First-principles data

| Compound | Space group | System | Theory | Remark | Result |
|---|---|---|---|---|---|
| AlVO4 | Cmcm | (011) surface | r2SCAN meta-GGA | - | surface energy σ 0.7 J/m^2 |
| orthorhombic RhGeP | Pmn2$_1$ | (001) surface plane | r2SCAN meta-GGA | - | surface energy σ 1.4 J/m^2 |
| trigonal Na$_3$Ge$_5$TaO$_{14}$ | P321 | (10$\bar{1}$1) surface plane | r2SCAN meta-GGA | - | surface energy σ 0.9 J/m^2 |
| monoclinic In$_2$Sc$_2$CuNa$_3$S$_8$ | P2/m | (001) surface plane | r2SCAN+rVV10 | - | surface energy σ 0.6 J/m^2 |
| rhombohedral NiSmO$_3$ | R$\bar{3}$ | - | HSE06 hybrid DFT | 4f moments left out | net magnetic moment μ 0.2 μB/atom |
| Ca2PaN3 | Cmcm | (221) surface | r2SCAN meta-GGA | perhaps lowered by a distortion | surface energy σ 0.8 J/m^2 |
| trigonal Zr$_2$Hf$_2$YCsN$_6$ | P$\bar{3}$m1 | - | DFT (PBEsol) | - | average volume per atom 14 Å3/atom |
| monoclinic HfP$_2$O$_7$ | P2$_1$/c | - | r2SCAN+rVV10 | - | average volume per atom 15 Å3/atom |
| triclinic CuAg$_2$PO$_4$ | P1 | - | HSE06 hybrid DFT | - | calculated energy band gap 1.7 eV |
| NaPbNi2Te2 | P63/mmc | - | r2SCAN meta-GGA | - | bulk modulus K 51 GPa |
| TaTe2I2 | C2/m | (111) surface | r2SCAN+rVV10 | - | surface energy σ 0.2 J/m^2 |
| monoclinic Pd$_5$B | P2$_1$/c | - | RPBE | - | DFT (RPBE) adsorption energy for O* 0.60 eV; ΔE_CO* (RPBE) -1.25 eV; RPBE adsorption energy difference ΔE_O − ΔE_CO 1.85 eV |
| orthorhombic NiCo$_2$Nb$_2$TiSi$_3$ | Pnma | (031) surface plane, treated as non-magnetic | r2SCAN meta-GGA | - | WF 3.5 eV |
| triclinic ThSc$_8$La$_7$O$_{24}$ | P$\bar{1}$ | (01$\bar{2}$) surface plane | r2SCAN meta-GGA | - | surface energy σ 1.2 J/m^2 |
| cubic PtEu$_3$Cl$_3$ | I4$_1$32 | - | r2SCAN+rVV10 | - | E$_f$ -2.1 eV/atom |
| Fe2Co | P-3m1 | (01-12) surface | r2SCAN meta-GGA | - | surface energy σ 2.8 J/m^2 |